Relaxed structures from a DFT study of interstitial Fe at the Frank partial of vacancy type in Si (Fd-3m)

They can include metastable forms and reference structures, such as a clean host or a free molecule. Learned potentials proposed many of the starting structures, and made any amorphous part.

The defect in the dipole's cell (FeSi616, charge +1, net moment 3 μB), relaxed in r2SCAN:
617
Lattice="21.269 -20.057 -2.2998 19.0102 20.057 1.6686 0 0 15.3992" pbc="T T T"
Si 31.865 -7.051 -0.559
Si 34.041 -6.047 -0.587
Si 34.052 -3.651 -0.612
Si 29.584 -3.132 -0.612
Si 36.286 -2.788 -0.618
Si 23.001 -13.382 -0.36
Si 23.03 -11.03 -0.366
Si 29.717 -10.594 -0.449
Si 25.258 -10.157 -0.395
Si 25.289 -7.798 -0.397
Si 20.733 -7.301 -0.359
Si 27.48 -6.792 -0.437
Si 20.721 -4.995 -0.356
Si 27.507 -4.414 -0.427
Si 22.922 -4.22 -0.368
Si 18.591 -1.136 -0.372
Si 18.444 -17.276 -0.332
Si 20.717 -16.522 -0.343
Si 20.745 -14.172 -0.338
Si 16.188 -13.325 -0.298
Si 16.198 -10.962 -0.292
Si 18.481 -10.344 -0.328
Si 18.494 -8.025 -0.337
Si 14.019 -6.881 -0.293
Si 14.034 -4.547 -0.33
Si 16.339 -4.17 -0.346
Si 22.733 -1.942 -0.303
Si 11.762 -9.714 -0.194
Si 11.73 -7.325 -0.162
Si 24.839 -1.119 -0.24
Si 24.803 1.145 -0.154
Si 7.36 -6.052 -0.083
Si 7.394 -3.634 -0.042
Si 9.663 -2.885 -0.047
Si 2.824 -0.38 0.044
Si 27.074 1.384 -0.038
Si 7.315 0.441 0.131
Si 9.549 -0.346 0.241
Si 30.728 0.342 1.073
Si 32.972 -0.434 1.216
Si 30.739 -3.893 1.31
Si 32.919 -2.872 1.315
Si 13.177 -1.366 1.274
Si 39.711 -0.379 1.306
Si 37.465 0.396 1.282
Si 30.724 -6.325 1.368
Si 15.454 -1.137 1.431
Si 30.61 2.896 1.426
Si 32.886 3.65 1.389
Si 32.922 6.073 1.412
Si 26.373 -13.254 1.537
Si 26.399 -10.878 1.524
Si 28.58 -9.88 1.482
Si 28.616 -7.491 1.474
Si 24.122 -7.138 1.535
Si 24.115 -4.811 1.549
Si 26.304 -3.863 1.518
Si 15.429 1.128 1.528
Si 28.548 7.367 1.476
Si 28.521 9.754 1.518
Si 21.867 -17.286 1.579
Si 24.124 -16.487 1.571
Si 17.324 -14.122 1.619
Si 24.145 -14.124 1.562
Si 19.601 -13.421 1.592
Si 19.625 -11.083 1.592
Si 21.879 -10.315 1.564
Si 15.113 -10.093 1.641
Si 21.895 -7.983 1.561
Si 15.107 -7.748 1.627
Si 17.397 -7.242 1.592
Si 17.415 -4.944 1.58
Si 19.633 -4.226 1.573
Si 12.965 -3.654 1.594
Si 19.601 -1.921 1.564
Si 21.743 -1.149 1.622
Si 17.536 1.951 1.601
Si 26.25 4.573 1.636
Si 26.263 6.908 1.611
Si 21.801 10.359 1.649
Si 24.082 10.981 1.615
Si 24.097 13.343 1.625
Si 12.838 -10.638 1.716
Si 26.017 -1.583 1.703
Si 21.688 1.151 1.672
Si 17.356 4.229 1.677
Si 23.945 4.193 1.66
Si 12.774 4.423 1.737
Si 19.556 5.007 1.666
Si 19.547 7.314 1.674
Si 14.993 7.809 1.713
Si 21.785 8.041 1.653
Si 15.026 10.168 1.715
Si 17.253 11.043 1.686
Si 17.284 13.395 1.683
Si 19.539 14.187 1.663
Si 19.568 16.537 1.67
Si 21.841 17.293 1.662
Si 8.414 -6.994 1.826
Si 10.659 -6.369 1.788
Si 10.662 -3.949 1.836
Si 23.829 1.923 1.755
Si 12.803 6.801 1.753
Si 10.568 10.6 1.767
Si 3.98 -3.551 1.911
Si 6.25 -2.801 1.9
Si 27.646 0.124 1.906
Si 3.998 2.802 1.945
Si 10.693 3.148 1.932
Si 6.233 3.663 1.935
Si 6.243 6.057 1.909
Si 8.421 7.058 1.876
Si 6.199 -0.388 2.03
Si 3.962 0.409 1.981
Si 10.566 0.682 2.222
Si 29.642 -0.798 2.816
Si 12.604 -0.117 3.142
Si 34.105 0.407 3.148
Si 34.058 -3.656 3.24
Si 29.579 -3.214 3.246
Si 36.291 -2.789 3.231
Si 36.336 -0.396 3.197
Si 31.866 -7.05 3.294
Si 34.044 -6.051 3.263
Si 34.041 2.819 3.285
Si 36.31 3.571 3.27
Si 29.717 -10.593 3.402
Si 27.476 -6.811 3.412
Si 27.485 -4.439 3.425
Si 16.449 -1.9 3.376
Si 14.221 1.585 3.448
Si 29.626 4.05 3.401
Si 29.63 6.462 3.386
Si 31.887 7.029 3.355
Si 18.447 -17.276 3.52
Si 20.719 -16.522 3.508
Si 20.746 -14.172 3.512
Si 23.001 -13.383 3.49
Si 23.028 -11.032 3.485
Si 18.485 -10.338 3.522
Si 25.257 -10.162 3.454
Si 18.498 -8.02 3.514
Si 25.284 -7.805 3.453
Si 20.737 -7.297 3.492
Si 20.725 -4.99 3.495
Si 14.034 -4.546 3.52
Si 16.34 -4.17 3.505
Si 22.927 -4.215 3.486
Si 18.591 -1.135 3.48
Si 18.539 1.164 3.53
Fe 29.469 1.467 3.48
Si 25.175 7.774 3.542
Si 25.173 10.119 3.533
Si 27.445 10.675 3.463
Si 16.196 -13.316 3.554
Si 16.204 -10.954 3.559
Si 14.019 -6.88 3.558
Si 22.737 -1.936 3.557
Si 24.849 -1.124 3.636
Si 20.681 1.938 3.59
Si 27.311 3.7 3.576
Si 13.973 3.87 3.638
Si 20.648 4.244 3.588
Si 16.162 4.822 3.612
Si 22.865 4.966 3.583
Si 16.159 7.149 3.63
Si 22.886 7.263 3.575
Si 18.385 7.997 3.604
Si 18.405 10.329 3.606
Si 13.885 10.887 3.645
Si 20.658 11.1 3.58
Si 13.913 13.264 3.634
Si 20.685 13.439 3.583
Si 16.14 14.137 3.611
Si 22.962 14.142 3.559
Si 16.163 16.5 3.605
Si 18.42 17.301 3.598
Si 11.762 -9.712 3.66
Si 11.729 -7.324 3.689
Si 24.797 1.141 3.706
Si 11.668 7.496 3.69
Si 11.705 9.886 3.686
Si 7.36 -6.051 3.768
Si 7.394 -3.634 3.808
Si 9.663 -2.885 3.803
Si 27.079 1.377 3.829
Si 9.562 6.326 3.8
Si 2.824 -0.38 3.894
Si 0.578 0.394 3.871
Si 7.368 2.877 3.864
Si 9.549 3.895 3.85
Si 7.314 0.441 3.98
Si 9.549 -0.346 4.09
Si 30.824 0.345 4.995
Si 13.176 -1.366 5.124
Si 33.033 -0.438 5.056
Si 37.467 0.397 5.137
Si 30.725 -6.323 5.222
Si 30.746 -3.89 5.187
Si 32.929 -2.874 5.166
Si 39.712 -0.379 5.158
Si 32.906 3.668 5.222
Si 28.58 -9.878 5.334
Si 28.616 -7.489 5.328
Si 15.454 -1.137 5.28
Si 30.627 2.97 5.28
Si 32.933 6.084 5.268
Si 21.867 -17.286 5.43
Si 24.125 -16.487 5.421
Si 24.145 -14.124 5.412
Si 19.602 -13.42 5.442
Si 26.373 -13.254 5.387
Si 19.626 -11.082 5.442
Si 26.399 -10.878 5.375
Si 21.88 -10.314 5.415
Si 21.897 -7.981 5.412
Si 17.397 -7.241 5.442
Si 24.125 -7.137 5.386
Si 17.416 -4.944 5.43
Si 24.119 -4.809 5.401
Si 19.634 -4.226 5.424
Si 26.311 -3.861 5.378
Si 12.965 -3.654 5.444
Si 19.599 -1.92 5.415
Si 15.428 1.128 5.377
Si 28.551 7.365 5.354
Si 28.522 9.752 5.372
Si 17.326 -14.122 5.47
Si 15.113 -10.092 5.492
Si 15.108 -7.748 5.477
Si 26.086 -1.57 5.545
Si 21.74 -1.148 5.478
Si 21.7 1.152 5.519
Si 17.535 1.951 5.45
Si 17.356 4.229 5.527
Si 23.939 4.194 5.509
Si 26.243 4.571 5.512
Si 19.556 5.008 5.517
Si 26.264 6.907 5.461
Si 19.547 7.314 5.524
Si 21.785 8.042 5.504
Si 21.801 10.36 5.499
Si 17.253 11.044 5.535
Si 24.082 10.981 5.466
Si 24.097 13.343 5.475
Si 17.284 13.396 5.533
Si 19.539 14.187 5.513
Si 19.569 16.538 5.52
Si 21.841 17.293 5.512
Si 12.84 -10.642 5.566
Si 10.659 -6.368 5.639
Si 23.844 1.923 5.627
Si 12.774 4.424 5.587
Si 12.803 6.802 5.602
Si 14.992 7.809 5.563
Si 15.025 10.168 5.565
Si 10.568 10.601 5.617
Si 8.415 -6.994 5.676
Si 10.662 -3.949 5.686
Si 8.421 7.058 5.727
Si 3.98 -3.551 5.762
Si 6.25 -2.801 5.75
Si 27.721 0.134 5.836
Si 3.962 0.409 5.831
Si 3.998 2.802 5.795
Si 10.693 3.148 5.782
Si 6.233 3.663 5.785
Si 6.243 6.057 5.759
Si 6.199 -0.388 5.88
Si 10.565 0.682 6.072
Si 29.736 -0.683 6.81
Si 12.603 -0.118 6.992
Si 34.11 0.408 7.016
Si 31.866 -7.051 7.147
Si 34.044 -6.05 7.115
Si 34.058 -3.656 7.096
Si 29.59 -3.148 7.1
Si 36.291 -2.789 7.083
Si 36.339 -0.394 7.055
Si 34.039 2.821 7.134
Si 36.308 3.571 7.119
Si 16.447 -1.9 7.226
Si 29.612 4.005 7.226
Si 31.874 7.028 7.207
Si 23.002 -13.382 7.34
Si 23.03 -11.03 7.335
Si 29.717 -10.594 7.253
Si 25.259 -10.158 7.305
Si 25.29 -7.799 7.304
Si 20.737 -7.297 7.342
Si 27.48 -6.795 7.265
Si 20.726 -4.99 7.345
Si 27.508 -4.418 7.279
Si 22.927 -4.215 7.335
Si 18.588 -1.135 7.33
Si 14.219 1.585 7.297
Si 29.627 6.414 7.254
Si 27.445 10.675 7.317
Si 18.446 -17.276 7.369
Si 20.718 -16.521 7.358
Si 20.746 -14.171 7.363
Si 16.19 -13.32 7.402
Si 16.202 -10.958 7.408
Si 18.483 -10.34 7.372
Si 18.497 -8.021 7.363
Si 14.019 -6.88 7.407
Si 14.034 -4.546 7.37
Si 16.339 -4.17 7.354
Si 22.761 -1.934 7.397
Si 18.543 1.164 7.376
Si 20.686 1.938 7.436
Si 27.316 3.682 7.433
Si 20.648 4.243 7.438
Si 22.865 4.965 7.436
Si 22.887 7.263 7.425
Si 25.176 7.773 7.394
Si 25.174 10.118 7.382
Si 20.658 11.1 7.43
Si 20.685 13.439 7.433
Si 22.962 14.142 7.409
Si 18.42 17.301 7.448
Si 11.762 -9.713 7.509
Si 11.73 -7.326 7.538
Si 24.873 -1.113 7.467
Si 13.973 3.871 7.487
Si 16.161 4.822 7.462
Si 16.159 7.149 7.479
Si 11.668 7.496 7.54
Si 18.385 7.997 7.454
Si 11.705 9.886 7.536
Si 18.405 10.329 7.455
Si 13.885 10.887 7.496
Si 13.914 13.263 7.486
Si 16.14 14.137 7.462
Si 16.163 16.5 7.457
Si 7.36 -6.053 7.618
Si 24.847 1.152 7.564
Si 7.394 -3.634 7.658
Si 9.663 -2.885 7.653
Si 2.825 -0.38 7.745
Si 0.579 0.394 7.723
Si 27.125 1.387 7.705
Si 7.368 2.877 7.714
Si 9.549 3.895 7.7
Si 9.562 6.326 7.65
Si 7.313 0.441 7.831
Si 9.548 -0.346 7.941
Si 30.742 0.367 8.788
Si 32.974 -0.427 8.9
Si 30.74 -3.888 9.027
Si 32.918 -2.865 9.013
Si 13.175 -1.366 8.974
Si 39.714 -0.379 9.01
Si 37.47 0.397 8.991
Si 30.723 -6.319 9.072
Si 15.452 -1.137 9.13
Si 30.623 2.91 9.089
Si 32.892 3.658 9.075
Si 32.926 6.077 9.114
Si 26.373 -13.253 9.237
Si 26.4 -10.877 9.224
Si 28.58 -9.877 9.183
Si 28.617 -7.487 9.178
Si 24.124 -7.137 9.236
Si 26.309 -3.86 9.226
Si 15.429 1.128 9.225
Si 28.553 7.362 9.199
Si 28.523 9.747 9.225
Si 21.865 -17.286 9.281
Si 24.123 -16.487 9.271
Si 17.323 -14.123 9.319
Si 24.145 -14.124 9.262
Si 19.6 -13.422 9.292
Si 19.625 -11.083 9.292
Si 21.879 -10.315 9.264
Si 15.111 -10.095 9.341
Si 21.897 -7.982 9.262
Si 15.107 -7.75 9.326
Si 17.396 -7.242 9.291
Si 17.415 -4.945 9.279
Si 24.121 -4.81 9.25
Si 19.633 -4.227 9.273
Si 12.965 -3.655 9.293
Si 19.607 -1.921 9.259
Si 21.75 -1.149 9.316
Si 17.536 1.951 9.296
Si 26.265 6.907 9.313
Si 21.801 10.36 9.349
Si 24.082 10.98 9.316
Si 24.097 13.342 9.325
Si 12.838 -10.646 9.415
Si 26.069 -1.573 9.402
Si 21.698 1.15 9.368
Si 17.356 4.229 9.376
Si 23.942 4.188 9.359
Si 12.774 4.424 9.437
Si 26.245 4.573 9.351
Si 19.555 5.008 9.366
Si 19.547 7.314 9.373
Si 14.993 7.809 9.413
Si 21.786 8.041 9.353
Si 15.026 10.168 9.415
Si 17.253 11.043 9.386
Si 17.284 13.395 9.384
Si 19.539 14.187 9.363
Si 19.569 16.538 9.371
Si 21.841 17.293 9.362
Si 8.415 -6.997 9.527
Si 10.659 -6.369 9.488
Si 10.662 -3.95 9.536
Si 23.84 1.917 9.465
Si 12.803 6.802 9.453
Si 10.568 10.6 9.468
Si 3.98 -3.551 9.612
Si 6.25 -2.801 9.6
Si 3.998 2.802 9.646
Si 10.693 3.149 9.632
Si 6.233 3.663 9.636
Si 6.243 6.057 9.61
Si 8.421 7.058 9.577
Si 6.198 -0.387 9.73
Si 27.689 0.129 9.689
Si 3.961 0.409 9.682
Si 10.566 0.683 9.922
Si 29.716 -0.667 10.646
Si 12.605 -0.117 10.841
Si 34.053 -3.651 10.941
Si 29.589 -3.135 10.94
Si 36.287 -2.788 10.931
Si 36.324 -0.394 10.898
Si 34.088 0.405 10.851
Si 31.864 -7.048 10.996
Si 34.041 -6.046 10.963
Si 34.034 2.819 10.982
Si 36.304 3.57 10.969
Si 29.717 -10.593 11.102
Si 27.481 -6.792 11.114
Si 27.51 -4.414 11.125
Si 16.45 -1.901 11.073
Si 14.223 1.585 11.146
Si 29.622 3.977 11.056
Si 29.627 6.396 11.094
Si 31.87 7.022 11.054
Si 18.439 -17.277 11.219
Si 20.714 -16.522 11.208
Si 20.744 -14.172 11.212
Si 23 -13.382 11.19
Si 23.03 -11.03 11.184
Si 18.482 -10.342 11.222
Si 25.259 -10.157 11.154
Si 18.495 -8.023 11.213
Si 25.29 -7.798 11.153
Si 20.735 -7.299 11.191
Si 20.724 -4.993 11.194
Si 14.033 -4.548 11.22
Si 16.338 -4.17 11.203
Si 22.924 -4.217 11.183
Si 22.746 -1.938 11.248
Si 18.592 -1.136 11.174
Si 18.538 1.163 11.224
Si 25.175 7.774 11.242
Si 25.174 10.118 11.233
Si 27.446 10.672 11.167
Si 16.188 -13.322 11.251
Si 16.2 -10.96 11.258
Si 14.018 -6.882 11.257
Si 24.852 -1.116 11.317
Si 20.678 1.937 11.281
Si 27.319 3.677 11.271
Si 13.974 3.87 11.337
Si 20.648 4.242 11.286
Si 16.162 4.822 11.312
Si 22.864 4.964 11.282
Si 16.16 7.149 11.329
Si 22.887 7.261 11.274
Si 18.386 7.997 11.304
Si 18.405 10.329 11.306
Si 13.885 10.887 11.346
Si 20.658 11.1 11.279
Si 13.914 13.263 11.337
Si 20.685 13.438 11.283
Si 16.14 14.137 11.312
Si 22.962 14.142 11.258
Si 16.163 16.5 11.307
Si 18.42 17.301 11.299
Si 11.761 -9.716 11.357
Si 11.729 -7.328 11.387
Si 24.829 1.15 11.409
Si 11.668 7.496 11.391
Si 11.705 9.886 11.387
Si 7.36 -6.051 11.466
Si 7.394 -3.633 11.508
Si 9.663 -2.885 11.502
Si 27.106 1.386 11.548
Si 9.562 6.326 11.501
Si 2.824 -0.38 11.596
Si 0.577 0.394 11.575
Si 7.368 2.877 11.563
Si 9.549 3.895 11.55
Si 7.314 0.441 11.68
Si 9.549 -0.346 11.79
Si 30.737 0.37 12.623
Si 32.968 -0.427 12.748
Si 13.178 -1.366 12.823
Si 37.455 0.396 12.838
Si 30.721 -6.314 12.921
Si 30.735 -3.88 12.871
Si 32.916 -2.863 12.861
Si 39.704 -0.379 12.859
Si 30.621 2.904 12.94
Si 32.889 3.655 12.925
Si 28.579 -9.876 13.033
Si 28.616 -7.486 13.026
Si 15.456 -1.137 12.979
Si 32.924 6.074 12.962
Si 28.555 7.347 13.044
Si 21.866 -17.286 13.129
Si 24.124 -16.487 13.12
Si 24.145 -14.124 13.111
Si 19.599 -13.423 13.141
Si 26.373 -13.253 13.086
Si 19.624 -11.084 13.141
Si 26.399 -10.877 13.074
Si 21.878 -10.316 13.114
Si 21.895 -7.984 13.111
Si 17.394 -7.244 13.14
Si 24.122 -7.138 13.085
Si 17.413 -4.946 13.129
Si 24.118 -4.812 13.098
Si 19.631 -4.228 13.122
Si 26.307 -3.863 13.071
Si 12.966 -3.654 13.143
Si 19.597 -1.923 13.11
Si 15.43 1.128 13.076
Si 17.538 1.95 13.148
Si 28.524 9.738 13.073
Si 17.321 -14.125 13.168
Si 15.109 -10.098 13.19
Si 15.105 -7.753 13.176
Si 26.057 -1.578 13.246
Si 21.738 -1.15 13.166
Si 21.682 1.149 13.215
Si 17.357 4.229 13.226
Si 23.941 4.188 13.205
Si 26.244 4.571 13.189
Si 19.557 5.007 13.216
Si 26.265 6.904 13.16
Si 19.548 7.313 13.224
Si 21.786 8.04 13.202
Si 21.801 10.359 13.199
Si 17.253 11.043 13.236
Si 24.082 10.98 13.165
Si 24.097 13.342 13.175
Si 17.284 13.395 13.234
Si 19.539 14.187 13.213
Si 19.568 16.538 13.221
Si 21.841 17.293 13.212
Si 12.835 -10.649 13.264
Si 10.659 -6.368 13.337
Si 23.82 1.918 13.305
Si 12.774 4.423 13.287
Si 12.803 6.801 13.302
Si 14.993 7.809 13.263
Si 15.026 10.168 13.265
Si 10.567 10.603 13.318
Si 8.414 -6.994 13.374
Si 10.662 -3.949 13.385
Si 6.25 -2.801 13.45
Si 8.421 7.059 13.427
Si 3.981 -3.551 13.461
Si 27.672 0.127 13.516
Si 3.963 0.409 13.531
Si 3.998 2.802 13.495
Si 10.693 3.148 13.481
Si 6.233 3.663 13.485
Si 6.243 6.058 13.459
Si 6.199 -0.387 13.58
Si 10.567 0.682 13.772
Si 29.699 -0.66 14.475
Si 12.606 -0.118 14.691
Si 34.073 0.404 14.704
Si 36.315 -0.394 14.752
Si 34.024 2.818 14.835
Si 36.299 3.568 14.822
Si 16.449 -1.9 14.925
Si 29.611 3.958 14.92
Si 29.627 6.385 14.946
Si 31.869 7.018 14.903
Si 14.222 1.585 14.997
Si 27.445 10.676 15.009
Si 18.539 1.164 15.078
Si 20.68 1.937 15.135
Si 27.306 3.673 15.113
Si 20.65 4.243 15.138
Si 22.867 4.964 15.131
Si 22.887 7.262 15.124
Si 25.175 7.774 15.089
Si 25.173 10.119 15.082
Si 20.658 11.099 15.129
Si 20.685 13.438 15.133
Si 22.962 14.142 15.108
Si 18.418 17.301 15.148
Si 13.973 3.87 15.187
Si 16.162 4.821 15.161
Si 16.16 7.148 15.179
Si 11.668 7.495 15.24
Si 18.386 7.996 15.153
Si 11.706 9.885 15.235
Si 18.405 10.329 15.155
Si 13.884 10.888 15.195
Si 13.913 13.265 15.185
Si 16.139 14.138 15.162
Si 16.161 16.501 15.156
Si 9.562 6.326 15.349
Si 0.578 0.394 15.42
Si 7.368 2.877 15.413
Si 9.549 3.895 15.4
